When Al on La's site next to Zr on La's site in hexagonal La2O3 (space group P-3m1) (charge 0, spin 1/2, about Cs symmetry, nucleus: La with 7 O at 2.40 to 2.65 Å, 4.01 Å from the atom with the most spin, mean of 2 alike) is calculated with PBEsol on HSE06 geometries (remark: hardly checked against measurements for such a metal; this charge is never the stable one; the isotropic part lacks core polarization), the isotropic ¹³⁹La hyperfine coupling a is 21.2 MHz and the axial ¹³⁹La hyperfine coupling b (A∥ = a + 2b) is 0.75 MHz.